LDA gives SrNb2Au2 (No. 139) a density of states within about 0.2 eV of the Fermi level of 1.038 states/eV per atom.
r²SCAN predicts that YSc3O8 (No. 8) (remark: without LO-TO splitting) has a top optical phonon of 951 cm⁻¹.
r²SCAN predicts that AgBiW2O8 (P-1) has a volume of 14 Å³ per atom.
r²SCAN predicts that BaAgBiTe3 (No. 11) (lattice parameters set to BaAgBiSe3 values) has a mean distance to the nearest neighbour of 2.967 Å and a mean distance from the Te site to its first shell of neighbours of 3.118 Å.